amorphous 4:1:1 indium-gallium-zinc oxide, O atom (bonded to 1 In and 2 Ga; 3.38 Å from the defect) at interstitial H (charge -1; as a hydroxyl; nearest metals In at 2.4 Å, In at 2.4 Å, In at 2.5 Å, In at 2.9 Å and Ga at 3.0 Å) by DFT-r2SCAN (remark: such values missed their lab check; a learned potential made the glass; metals trap two of the electrons, and in HSE06 such forms are almost never as stable as charge +1; includes a lasting rearrangement of the glass) → ¹⁷O quadrupolar coupling constant C_Q 5.17 MHz, quadrupole asymmetry parameter η 0.41
SiH₃N(CH₃)₂ adsorbed on the Si-terminated (111) face of CoSi₂ after preadsorption of 3.6 N(CH₃)₂ species per nm², slab cell with a surface area of 1.12 nm² by rev-vdW-DF2 → r_max(C–N), adsorbate-internal bonds 1.46 angstrom, d(N–Si) in the adsorbate 1.73 angstrom, r_max(Si–H), adsorbate-internal bonds 1.50 angstrom
the gas-phase reaction SiMeCl3 + H2O → SiMeCl2(OH) + HCl by r²SCAN-D4//PBE0-D3(BJ) (remark: not checked against measurements; the barrier from the reactants' complex may be much higher) → H_TS − ΣH(separated reactants) at 298 K, one step 67.6 kJ/mol
clean (100)-oriented TiN surface, reaction RuCp2 → C10H9Ru* + H* (by C-H scission, on the surface's metal atoms; RuCp2 = bis(cyclopentadienyl)ruthenium) at a full inhibitor layer of pyridine (bound by pyridine → C5H4N* + ½ H2; 4.5 per nm²), less one molecule per cell,, at a gas pressure of 10 Pa, in a 1.78 nm² simulation cell by transition-state theory on rev-vdW-DF2//r²SCAN+rVV10 (remark: not checked against measurements; a higher saddle may lie on the way; assumes that the H is carried off; from a constrained structure, not a true saddle; other bonds change too; the inhibitors move aside, over an unknown barrier; with estimated vibrations) → log10 of the site-normalised net rate (s⁻¹) at 150 °C, parallel reactions not considered -34.3, log10 of the site-normalised net rate (s⁻¹) at 250 °C, parallel reactions not considered -27.7, log10 of the site-normalised net rate (s⁻¹) at 350 °C, parallel reactions not considered -23.2
zinc-blende GaAs (space group F4̄3m), point defect Clᵢ, ground-state configuration along the migration path by DFT-HSE06 (remark: a rival form or path lies close; the same calculation in r2SCAN missed its lab check) → algebraically smallest eigenvalue of P_ij, the elastic dipole tensor, in the +1 charge state with E_F at the valence-band edge (positive if the crystal expands) 6.6 eV, P_2 (principal elastic dipole components ordered P_1 ≤ P_2 ≤ P_3, positive = expansive), q = +1, E_F = E_VBM 6.7 eV, P_max(q = +1, E_F = E_VBM), largest eigenvalue of the elastic dipole tensor (positive = expansion) 22.7 eV
amorphous 5:1:3 indium-gallium-zinc oxide, In atom (bonded to 6 O; 3.49 Å from the defect) at interstitial H (charge -1; as H on metal; nearest metals In at 1.9 Å, In at 2.1 Å, Ga at 2.2 Å, Zn at 3.0 Å and Zn at 3.1 Å) by LAK on r²SCAN geometries (remark: such values missed their lab check, which had only other elements; a learned potential made the glass; usually not the lowest form at this charge) → ¹¹⁵In NMR quadrupolar coupling parameter C_Q -125 MHz
chlorinated rutile TiO2(110), with 2.6 terminal Cl and 2.6 bridging Cl per nm², surface Ti atom (bonded to 4 O and 2 Cl; 2.6 Å below the surface's top heavy atom) by PBEsol ΔSCF on r²SCAN+rVV10 geometries (remark: its lab check passed, but had no case like this; its calibration, in a metal, may not carry over; less sure, as electrons probably drifted into a level that the hole pulls down; less sure for a transition metal in a compound) → titanium 2p3/2 ionisation energy referred to the vacuum level and calibrated against one measured line 463.65 eV
abstraction HfF₄(g) + SiH₃(g) → HfF₃(g) + SiH₃F(g) by transition-state theory with Eckart tunneling on ωB97M-V//ωB97X-D3(BJ) (remark: not checked against measurements; strong spin-orbit coupling is left out) → log10 of the per-collision reaction probability at 100 °C in the high-pressure limit -9.2, log10 of the per-collision reaction probability at 200 °C in the high-pressure limit -8.0, log10 of the per-collision reaction probability at 300 °C in the high-pressure limit -7.2, log10 of the per-collision reaction probability at 400 °C in the high-pressure limit -6.6
the reaction Ti(N(CH3)2)3* → Ti(N(CH3)2)2* + N(CH3)2* on Si-terminated TiSi(210) (axes b < c < a) by rev-vdW-DF2 (remark: this method missed its lab check) → reaction barrier measured from the adsorbed reactant 0.94 eV
gas-phase CF₂Cl fragmenting into CF₂ and atomic chlorine by r²SCAN-D4//ωB97X-D3(BJ) (remark: not checked against measurements) → BDE(0 K) 2.46 eV
MoO₂(C₂H₅)Cl* on Mo(110) by rev-vdW-DF2 → net QTAIM charge on the adsorbate -2.37 e, adsorption-induced work function shift Δφ for a surface area of 1.12 nm² per adsorbate -0.58 eV, highest harmonic wavenumber of the adsorbate 2985 cm-1
gas-phase TaH₅ fragmenting into TaH₄ and atomic hydrogen by PBE0-D3(BJ)//ωB97X-D3(BJ) (remark: not checked against measurements) → BDE(0 K) 2.59 eV
polar orthorhombic Hf₀.₅Zr₀.₅O₂ (space group 29) with cation-site Cd at 6.25% and compensating O vacancies on 3.12% of the O sublattice, zero external stress, random alloy modelled by one Hf₁₅Zr₁₅Cd₂O₆₂ SQS by DFT-PBEsol (remark: not checked against measurements) → unit-cell edge length a 5.244 angstrom, cell length b 5.033 angstrom, c-axis lattice parameter 5.095 angstrom
pair of neutral As and La atoms in vacuum, lowest electronic state found, relative to the separated-atom limit by scalar-relativistic PBE0 (remark: not checked against measurements) → interatomic potential at 2.2 Å -2.713 eV
V_O defect in amorphous In-Ga oxide, In/Ga = 1/2, N = 180 atoms, sample 2 by HISS (remark: a learned potential made the glass; not checked against measurements; corrected for the glass's own relaxation) → long-range migration barrier from the lowest-energy site, charge state +2 1.81 eV
Sr-doped wurtzite Zn₀.₆₇Mg₀.₃₃O with Sr on 8.33% of cation sites, zero stress, single Zn₂₈Mg₁₆Sr₄O₄₈ SQS, monodomain state by DFT (LDA) (remark: the same calculation in r2SCAN+rVV10 missed its lab check) → piezoelectric coefficient d33 19.7 pm/V, piezoelectric coefficient d31 -8.7 pm/V, piezoelectric coefficient d15 -13.6 pm/V, d33,f (clamped film, along c) 9.23 pm/V